Calculated properties

SiH(NMe2)3 adsorbed on fluorinated monoclinic ZrO2(-111), with 18.0 F per nm², molecular adsorption, coverage 0.75 nm⁻² / r²SCAN+rVV10 (remark: the surface is metastable, as it has a lower form) / shortest H(adsorbate)-Zr(surface) bond length: 2.35 Å / largest-magnitude change in Si-H bond length on adsorption (signed): 0.081 Å / largest-magnitude change in Si-N bond length on adsorption (signed): -0.021 Å
SiH3CH3 adsorbed on Si-terminated ZrSi2(021) (axes c < a < b) / rev-vdW-DF2 / shortest adsorbate-to-substrate H–Zr bond distance: 2.11 Å / intra-adsorbate C–H bond length: 1.10 Å / intra-adsorbate C–Si bond length: 1.87 Å / length of the longest Si-H bond within the adsorbed species: 1.53 Å